## La<sub>6</sub>Sn<sub>2</sub>Te<sub>3</sub>S (P-1), neutral Sn-on-Te antisite (SnTe) (site 1 of 2), 36-atom cell, μ<sub>i</sub> = μ<sub>i</sub>(pure element)
MACE-MPA-0 (machine-learned potential) results
E<sub>f</sub>: 1.96 eV

## Ca<sub>3</sub>NbN<sub>3</sub> (Cmcm), neutral Ca vacancy (VCa) (4-fold site), 28-atom cell, μ<sub>i</sub> = μ<sub>i</sub>(pure element)
PET-OMat-S+D3(BJ) (machine-learned potential) results
E<sub>f</sub>: 4.15 eV

## Ga5Al2As5Sb2 (Cm), neutral Sb vacancy (next to 4 Ga), 42-atom cell, from the pure elements
MACE-MPA-0 (machine-learned potential) results
remark: doubtful
E<sub>f</sub>: 1.74 eV

## WMoRu4Ir2 (Amm2), neutral Ru-on-Ir antisite, 32-atom cell, from the pure elements
r2SCAN+SOC results
remark: doubtful: it includes the strain energy of another functional's geometry
E<sub>f</sub>: 0.61 eV

## Y<sub>3</sub>Pt<sub>4</sub>Ge<sub>4</sub> (C2/m), neutral Pt vacancy (VPt), 33-atom cell, μ<sub>i</sub> = μ<sub>i</sub>(pure element)
hybrid DFT (HSE06) results
remark: doubtful: it includes the strain energy of another functional's geometry
E<sub>f</sub>: 2.27 eV

## Yb<sub>5</sub>Cu<sub>2</sub>Cd (I4/mcm), neutral Yb vacancy (VYb) (14-fold site), 32-atom cell, μ<sub>i</sub> = μ<sub>i</sub>(pure element)
PET-OMat-S (machine-learned potential) results
remark: doubtful: it relaxed to a cell whose proportions differ from the given one's by over 8%
E<sub>f</sub>: 1.53 eV

## BaCaZn2Ge2 (P-3m1), neutral Zn vacancy, 24-atom cell, from the pure elements
PET-OMAD-S (machine-learned potential) results
E<sub>f</sub>: 1.31 eV

## V2Mo3 (R-3m), neutral Mo vacancy (next to 2 Mo and 6 V), 35-atom cell, Mo-rich
PET-MAD-S 1.6 (machine-learned potential) results
E<sub>f</sub>: 3.56 eV

## InGa<sub>6</sub>As<sub>3</sub>Sb<sub>4</sub> (Imm2), neutral Sb vacancy (VSb) (site 1 of 4), 28-atom cell, μ<sub>i</sub> = μ<sub>i</sub>(pure element)
MS-PBEl results
remark: doubtful: it includes the strain energy of another functional's geometry
E<sub>f</sub>: 1.70 eV

## Li2HgHF6 (C2/m), neutral Li interstitial, 30-atom cell, from the pure elements
DFT (LDA) results
remark: doubtful: it includes the strain energy of another functional's geometry
E<sub>f</sub>: -5.09 eV

## SrZn3Ga (I4mm), neutral Zn interstitial, 25-atom cell, from the pure elements
WC results
remark: doubtful: it includes the strain energy of another functional's geometry
E<sub>f</sub>: 1.08 eV

## Li4ZnN2 (R-3m), neutral O interstitial, 28-atom cell, from the pure elements
DFT (PBEsol) results
E<sub>f</sub>: -0.83 eV

## MgSnSi<sub>2</sub>O<sub>6</sub>, neutral Mg-on-Si antisite (MgSi) in a sheet, 30-atom cell, μ<sub>i</sub> = μ<sub>i</sub>(pure element)
DFT (PBEsol) results
remark: doubtful: two programs disagree under PBEsol
E<sub>f</sub>: 5.09 eV

## ordered Cd<sub>0.4</sub>Zn<sub>0.6</sub>S (Cm), neutral S vacancy (VS) (site 2 of 5), 30-atom cell, μ<sub>i</sub> = μ<sub>i</sub>(pure element)
r2SCAN+D4 results
E<sub>f</sub>: 3.80 eV

## Mg<sub>2</sub>Cd<sub>2</sub>ZnTe<sub>5</sub> (Cm), neutral Cd vacancy (VCd) (site 2 of 2), 40-atom cell, μ<sub>i</sub> = μ<sub>i</sub>(pure element)
SevenNet-l3i5 (machine-learned potential) results
E<sub>f</sub>: 1.36 eV

## Ni<sub>5</sub>Cu<sub>3</sub>In<sub>4</sub> (P2/m), neutral Cu vacancy (VCu) (next to 2 Cu, 4 In and 6 Ni), 24-atom cell, μ<sub>i</sub> = μ<sub>i</sub>(pure element)
r2SCAN-L results
remark: doubtful: it includes the strain energy of another functional's geometry
E<sub>f</sub>: 0.82 eV